Computed values

Crystal & Symmetry & Method & ΔE$_{f}$ [eV per atom] \\
\hline
C$_{15}$H$_{18}$N$_{2}$O & #2 & r2SCAN+rVV10 & -0.11 \\
Fr$_{4}$AtBr$_{3}$ & #65 & r2SCAN+rVV10 & -1.82 \\
CaNiIn$_{4}$ & #63 & r²SCAN & -0.38 \\
Cu$_{2}$Nb$_{3}$Se$_{6}$ & #36 & r²SCAN & -0.83 \\
Zr$_{2}$NbFe$_{5}$B$_{2}$ & #127 & r²SCAN & -0.21 \\
Ba$_{2}$Zn$_{2}$I & #166 & r2SCAN+rVV10 & -0.83 \\
CeSc$_{3}$S$_{6}$ & #11 & r²SCAN & -2.24 \\
Tm6Ni2Ga & Immm & r²SCAN & -0.42 \\
barium hexafluoroiridate(IV) & #166 & r²SCAN & -2.72 \\
Cs$_{3}$F$_{5}$ & #43 & r²SCAN & -2.20 \\
Na$_{4}$CuAuAs$_{2}$ & #12 & r²SCAN & -0.54 \\
TlAl3S5 & C2/m & r²SCAN & -1.14 \\
Sr$_{4}$AgAuN & #63 & r²SCAN & -0.53 \\
W2NiB2 & P4/mbm & r²SCAN & -0.36 \\
Ca2Pd3Sb2 & C2/m & r²SCAN & -0.82 \\
FeCrO$_{3}$ & #148 & r2SCAN+U & -2.03 \\
Cs2NaZrOF5 & I4mm & r²SCAN & -3.37 \\
La3Pt2Si4 & C2/m & r²SCAN & -1.13 \\
Hf$_{4}$BiAsP$_{2}$ & #187 & r²SCAN & -1.13 \\
Na2Am(CO3)(PO4) & P21/m & r²SCAN & -2.40 \\
Zr2GeAs & R-3m & r²SCAN & -1.08 \\
La2Zn3Sn6 & Cmcm & r²SCAN & -0.45 \\
ScPd$_{14}$Cu & #123 & r²SCAN & -0.24 \\
Cu$_{2}$ZrTeSe$_{2}$ & #12 & r²SCAN & -0.80 \\